Simulation summary

## monoclinic Al2GaScN4 (Pm, no. 6), +4.5% isotropic strain within the (010) plane
PBEsol results
ε(0): 11.6

## fluorite CaF2
PBE results
ε(0): 8.4
observed: static permittivity 6.81 (fluorite, at 1 MHz)